Simulation summary

## amorphous In2O3, In atom (bonded to 5 O at 2.07 to 2.18 Å), defect-free, quenched sample 4
HSE06 on r2SCAN geometries results
remark: such values missed their lab check, which had only other elements; a learned potential made the glass
quadrupole coupling constant C_Q of ¹¹⁵In: 216 MHz

## reduced-density amorphous InGaZnO4 (ρ = 5.24 g cm⁻³), In atom (bonded to 5 O; 3.39 Å from the defect) at an O vacancy holding two H (charge 0; as two H on metals; the missing O was bonded to 2 Ga and 1 Zn; nearest metals Ga at 1.9 Å, Zn at 2.1 Å, Ga at 2.2 Å, In at 3.4 Å and Ga at 3.7 Å)
r2SCAN meta-GGA results
remark: such values missed their lab check, which had only other elements; a learned potential made the glass
quadrupole coupling constant C_Q of ¹¹⁵In: -269 MHz
quadrupole asymmetry parameter η: 0.71

## amorphous indium-zinc oxide (1:1 In:Zn), In atom (bonded to 6 O at 2.14 to 2.32 Å), non-defective cell, melt-quench realization 3
r2SCAN meta-GGA results
remark: such values missed their lab check, which had only other elements; a learned potential made the glass
quadrupole coupling constant C_Q of ¹¹⁵In: -102 MHz
quadrupole asymmetry parameter η: 0.87

## amorphous multicomponent oxide with In, Ga and Zn cations in a mole ratio of 1:1:2, In atom (bonded to 6 O; 3.88 Å from the defect) at interstitial H (charge -1; as H on metal; nearest metals Zn at 1.7 Å, Zn at 1.7 Å, Zn at 2.7 Å, In at 2.9 Å and Zn at 3.0 Å)
LAK on r2SCAN geometries results
remark: such values missed their lab check, which had only other elements; a learned potential made the glass; usually not the lowest form at this charge
quadrupole coupling constant C_Q of ¹¹⁵In: 229 MHz

## amorphous multicomponent oxide with In, Ga and Zn cations in a mole ratio of 2:1:3, In atom (bonded to 5 O; to 6 O without the defect; 2.45 Å from the defect) at an O vacancy holding two H (charge +2; as one H on metal and a hydroxyl; the missing O was bonded to 1 In and 2 Zn; nearest metals Zn at 1.9 Å, In at 2.2 Å, Zn at 2.4 Å, In at 3.1 Å and Zn at 3.6 Å)
r2SCAN meta-GGA results
remark: such values missed their lab check, which had only other elements; a learned potential made the glass; the sign means little, as η is near 1
quadrupole coupling constant C_Q of ¹¹⁵In: -90 MHz
quadrupole asymmetry parameter η: 0.99

## amorphous indium-gallium oxide (1:1 In:Ga), In atom (with a share of the trapped electrons; neighbours O at 2.14, 2.16 and 2.17 Å; nearest metal Ga at 2.67 Å; 3.5 Å from the defect) at interstitial H (charge -1; as a hydroxyl; nearest metals Ga at 2.4 Å, Ga at 2.5 Å, In at 2.7 Å, In at 2.7 Å and Ga at 2.7 Å)
r2SCAN meta-GGA results
remark: such values missed their lab check, which had only other elements; a learned potential made the glass; metals trap two of the electrons, and in HSE06 such forms are almost never as stable as charge +1; includes a lasting rearrangement of the glass
quadrupole coupling constant C_Q of ¹¹⁵In: -415 MHz
quadrupole asymmetry parameter η: 0.50

## amorphous In-Zn oxide (In:Zn = 5:1), In atom (bonded to 6 O; 2.54 Å from the defect) (the lower in coupling of 2 such) at interstitial H (charge +1; as a hydroxyl; nearest metals Zn at 2.2 Å, In at 2.5 Å, In at 2.5 Å, Zn at 2.7 Å and In at 2.8 Å)
HSE06 on r2SCAN geometries results
remark: such values missed their lab check, which had only other elements; a learned potential made the glass; the sign means little, as η is near 1
quadrupole coupling constant C_Q of ¹¹⁵In: 121 MHz

## amorphous indium-zinc oxide (2:1 In:Zn), In atom (bonded to 6 O at 2.05 to 2.39 Å), non-defective cell, melt-quench realization 1
r2SCAN with semicore states results
remark: such values missed their lab check, which had only other elements; a learned potential made the glass
quadrupole coupling constant C_Q of ¹¹⁵In: -298 MHz

## amorphous multicomponent oxide with In, Ga and Zn cations in a mole ratio of 10:1:1, In atom (bonded to 5 O and 1 H; to 5 O without the defect; 1.90 Å from the defect) at interstitial H (charge -1; as H on metal; nearest metals In at 1.8 Å, In at 1.9 Å, Ga at 3.1 Å, Ga at 3.3 Å and In at 3.3 Å)
LAK on r2SCAN geometries results
remark: such values missed their lab check, which had only other elements; a learned potential made the glass; usually not the lowest form at this charge; includes a lasting rearrangement of the glass
quadrupole coupling constant C_Q of ¹¹⁵In: 140 MHz

## amorphous In-Ga-Zn oxide (In:Ga:Zn = 4:1:1), In atom (with a share of the trapped electrons; neighbours O at 2.18, 2.21, 2.27 and 2.55 Å; nearest metal In at 2.73 Å; 3.71 Å from the defect) at an O vacancy holding one H (charge -1; as H on metal; the missing O was bonded to 3 In and 1 Zn; nearest metals Zn at 1.6 Å, In at 2.1 Å, In at 2.2 Å, In at 3.6 Å and In at 3.7 Å)
LAK on r2SCAN geometries results
remark: such values missed their lab check, which had only other elements; a learned potential made the glass; it may ionize in a larger cell; metals trap two of the electrons, and in HSE06 such forms are almost never as stable as charge +1; includes a lasting rearrangement of the glass
quadrupole coupling constant C_Q of ¹¹⁵In: -353 MHz
quadrupole asymmetry parameter η: 0.77

## amorphous multicomponent oxide with In, Ga and Zn cations in a mole ratio of 2:1:1, In atom (bonded to 5 O; 2.87 Å from the defect) at an O vacancy (charge +2; the missing O was bonded to 3 In and 1 Zn; nearest metals Zn at 2.1 Å, In at 2.2 Å, In at 2.8 Å, In at 2.9 Å and Ga at 3.1 Å)
HSE06 on r2SCAN geometries results
remark: such values missed their lab check, which had only other elements; a learned potential made the glass; includes a lasting rearrangement of the glass
quadrupole coupling constant C_Q of ¹¹⁵In: 361 MHz

## amorphous multicomponent oxide with In, Ga and Zn cations in a mole ratio of 1:3:2, In atom (bonded to 5 O; 3.58 Å from the defect) at interstitial H (charge -1; as H on metal; nearest metals Zn at 1.7 Å, In at 1.8 Å, Ga at 2.8 Å, In at 3.2 Å and Zn at 3.2 Å)
LAK on r2SCAN geometries results
remark: such values missed their lab check, which had only other elements; a learned potential made the glass; the structure isn't a minimum in HSE06; usually not the lowest form at this charge
quadrupole coupling constant C_Q of ¹¹⁵In: 148 MHz